Computed values

the reaction Ti(CH3CH(CH3)O)2N* + H* → Ti(CH3CH(CH3)O)N* + CH3CH(CH3)OH* on N/Ti-terminated TiN(100) | rev-vdW-DF2 (remark: the saddle is only one stage's, and another may be higher; DFT didn't follow the whole path) | Ti-O separation at the saddle point for the dissociating bond: 3.66 Å | O-H bond length in the transition state (forming bond): 0.99 Å | transition-state imaginary-mode wavenumber with immobile slab atoms, sign dropped: 39 1/cm | Bader charge on the adsorbate in the transition state (net): -0.61 e | ΔE_ZPE‡ for the forward reaction: 0.14 eV